Compound & System & Theory & Ru-F distance (bond that the reaction breaks) [Å] & Ru-F Mayer bond order (bond that the reaction breaks) & B-H distance (bond that the reaction breaks) [Å] & B-H Mayer bond order (bond that the reaction breaks) & Ru-H distance (bond that the reaction forms) [Å] & Ru-H Mayer bond order (bond that the reaction forms) \\
\hline
intermediate species in the vapor-phase ligand exchange of RuHF4 with BH3 producing RuH2F3 and BH2F & quartet, with both the old and the new bonds & ωB97X-D3(BJ) & 2.04 & 0.39 & 1.35 & 0.52 & 1.87 & 0.43 \\